Computed values

- C-type yttrium oxide, Si_Y-V_O associate, charge +2, spin 1/2, on the Y site with 6 O at a mean 2.28 Å, about C1 symmetry, nucleus: Y with 5 O at 2.19 to 2.46 Å, with the most spin: r2SCAN on HSE06 geometries spin density integrated over the atom's Voronoi cell 0.230 electrons
- Al3Ni in Pnma, rearranged defect that replaces one Al with N: RPBE (remark: not checked against measurements) formation energy relative to that of interstitial N next to a vacancy of Al, vacancy on the 8d Al site -0.65 eV